First-principles data

At the RPBE//rev-vdW-DF2 level, SiHF₃(ads) → SiF₃(ads) + H(ads) on the Mo(321) surface (remark: not checked against measurements) shows a ΔE_r (each adsorbed species calculated separately) of -1.52 eV.
According to rev-vdW-DF2, the reaction dmpd* + O* → CH3C(CH2)CHC(CH2)CH2* + OH* on Ru(10-15) (dmpd: 2,4-dimethylpentadienyl) (remark: not checked against measurements) has a ΔE_r (each adsorbed species calculated separately) of 0.33 eV.